Within DFT (r2SCAN), the (10-11) face of Sn3AgAu3 (space group R-3, no. 148) (d_slab = 12.9 Å) is found to have an E_vac − EF of 4.35 eV.
Within DFT (LDA), the (1 0 1) face of AlNiHf4 (space group P4/mcc, no. 124) (d_slab = 4.1 Å) is found to have an E_vac − EF of 3.55 eV.
The (1 0 0) face of AuPt2 (space group I4/mmm, no. 139) (d_slab = 4.2 Å) was studied in v2-sregTM, where its E_vac − EF equals 5.17 eV.
The (110) surface of Ba5Zn4Ga (space group P4/mmm) (8.5 Å film) was studied in DFT-PBEsol, where its E_vac − EF equals 2.59 eV.
Within DFT (r2SCAN), the (11-20) surface of SrZn2In (space group R3m) (4.4 Å film) is found to have an E_vac − EF of 3.67 eV.
The (1 0 0) face of Zn2Pd5Mg (space group I4/mmm, no. 139) (d_slab = 8.2 Å) was studied in hybrid DFT (HSE06), where its E_vac − EF equals 4.35 eV.
The (1 0 0) face of Sn2Ga2In3 (space group C2/m, no. 12) (d_slab = 5.1 Å) was studied in PBEsol+D3(BJ), where its E_vac − EF equals 4.18 eV.
The (1 1 0) face of Rh3Ti2Y (space group P4/mmm, no. 123) (d_slab = 8.7 Å) was studied in DFT (r2SCAN), where its E_vac − EF equals 3.81 eV.
The (0 0 1) face of HT-PtTiGe (space group Pnma, no. 62) (d_slab = 15.0 Å) was studied in DFT-PBEsol, where its E_vac − EF equals 4.43 eV.
A (100) film of FeRh2Ge (about 8 Å thick (on the ordered crystal's own axes), with Co for the outermost Fe) was studied in HSE12 (remark: doubtful), where its E_vac − EF equals 4.55 eV.
Within DFT (r2SCAN), the (10-10) face of InAuSc (space group P-62m, no. 189) (d_slab = 17.6 Å) is found to have an E_vac − EF of 4.43 eV.
A (110) slab of AgAuSc (approx. thickness 7 Å, Cd instead of the outermost Ag) was studied in GAM, where its E_vac − EF equals 4.11 eV.
Within BEEF-vdW, a (100) slab of AlGaZn2La (~10 Å thick ({100} of the parent tetragonal lattice), outermost Al replaced by Pb) is found to have an E_vac − EF of 4.00 eV.
Within DFT (r2SCAN), the (0001) face of Al3Mo2V2 (space group R-3m, no. 166) (d_slab = 12.3 Å) is found to have an E_vac − EF of 4.38 eV.
The (110) surface of Zr6C3O2 (space group C2/m) (4.7 Å film) was studied in DFT-PBEsol, where its E_vac − EF equals 3.32 eV.
Within HISS, the (110) surface of Ti2MoAu (space group Fm-3m) (8.9 Å film) is found to have an E_vac − EF of 4.66 eV.
Within DFT (r2SCAN), the (1 1 0) face of MnCrVTi (space group P4mm, no. 99) (d_slab = 4.1 Å) (remark: doubtful: the cells may be in different spin or electronic states, so their differences needn't come from the stated change) is found to have an E_vac − EF of 4.31 eV.
The (11-20) face of ordered ZrSb0.5As0.25P0.25 (space group P-3m1, no. 164) (d_slab = 7.7 Å) was studied in DFT (r2SCAN), where its E_vac − EF equals 4.00 eV.
Within hybrid DFT (HSE06), the (0 0 1) face of AlCr (space group P4/nmm, no. 129) (d_slab = 11.6 Å) is found to have an E_vac − EF of 3.25 eV.
The (100) surface of UCuPO (space group P4/nmm) (5.6 Å film) was studied in DFT (r2SCAN), where its E_vac − EF equals 3.86 eV.
The (11-20) face of MoTi2HfN4 (space group P-3m1, no. 164) (d_slab = 7.3 Å) was studied in DFT-PBEsol, where its E_vac − EF equals 3.52 eV.
A (001) slab of MnZrGe (thickness ≈ 14 Å, indices referred to the ordered cell, Ti substituted for the outermost Zr) was studied in hybrid DFT (HSE06), where its E_vac − EF equals 4.30 eV.
Within DFT (r2SCAN), the (11-20) face of Ni3CaSr (space group P3m1, no. 156) (d_slab = 4.0 Å) is found to have an E_vac − EF of 3.13 eV.
The (1 1 0) face of NiTiZr2 (space group P4mm, no. 99) (d_slab = 8.7 Å) was studied in DFT (r2SCAN), where its E_vac − EF equals 3.64 eV.
A (100) slab of HfNiAs2 (thickness ≈ 10 Å, indices referred to the ordered cell, Sb substituted for the outermost As) was studied in HSEsol, where its E_vac − EF equals 4.41 eV.
The (11-20) face of IrKS2 (space group R-3m, no. 166) (d_slab = 3.7 Å) was studied in optB86b-vdW, where its E_vac − EF equals 2.87 eV.
The (110) surface of Ca4Mg5Sc (space group P4/mmm) (8.0 Å film) was studied in DFT (r2SCAN), where its E_vac − EF equals 3.17 eV.
The (0 1 0) face of PtY2Si (space group Amm2, no. 38) (d_slab = 5.9 Å) was studied in DFT-PBEsol, where its E_vac − EF equals 3.67 eV.
Within hybrid DFT (HSE06), the (001) surface of Au5Sn4 (space group I4/m) (8.1 Å film) is found to have an E_vac − EF of 4.46 eV.
Within DFT (r2SCAN), the (100) surface of ScZr2Co (space group Pnma) (12.3 Å film) is found to have an E_vac − EF of 3.50 eV.
The (0 0 1) face of Sn2PdMg2 (space group I41/amd, no. 141) (d_slab = 14.7 Å) was studied in DFT (r2SCAN), where its E_vac − EF equals 4.03 eV.
The (11-20) face of InY2P (space group R-3m, no. 166) (d_slab = 3.9 Å) was studied in r2SCAN+SOC, where its E_vac − EF equals 3.28 eV.